Relaxed structures from a DFT study of the gas-phase protolysis Ta(NH2)F4 + NH3 → Ta(NH2)2F3 + HF

They can include metastable forms and fragments. Learned potentials proposed many of the starting structures.

The reactants' complex (4 F, 5 H, 2 N and 1 Ta atoms, singlet), relaxed in ωB97X-D3(BJ):
12
pbc="F F F"
Ta -0.169 0.269 -0.215
F -0.939 0.884 1.402
F 1.475 1.1 0.277
F -1.43 -1.161 -0.245
F 0.713 -0.521 -1.695
N -1.047 1.646 -1.3
H -1.67 2.353 -0.933
H -0.936 1.738 -2.301
N 0.879 -1.387 1.109
H 1.428 -2.003 0.515
H 0.19 -1.953 1.595
H 1.505 -0.966 1.789

The reactants' complex (4 F, 5 H, 2 N and 1 Ta atoms, singlet), relaxed in ωB97X-D3(BJ):
12
pbc="F F F"
Ta -0.174 0.253 -0.23
F -0.911 1 1.347
F 1.465 1.153 0.139
F -1.408 -1.194 -0.087
F 0.676 -0.655 -1.659
N -1.106 1.509 -1.412
H -1.725 2.242 -1.092
H -1.032 1.507 -2.42
N 0.934 -1.276 1.194
H 1.833 -0.914 1.496
H 0.365 -1.467 2.014
H 1.083 -2.157 0.71
